Computed values

r2SCAN+rVV10 run on rubidium potassium sulfide RbK5S3 (Imm2), neutral vacant K site (Va_{K}), μ_K at the K-rich limit finished: E_f = 3.03 eV
r²SCAN run on Rb2B11C (P4mm), neutral vacant Rb site (Va_{Rb}), μ_Rb at the Rb-rich limit finished: E_f = 2.67 eV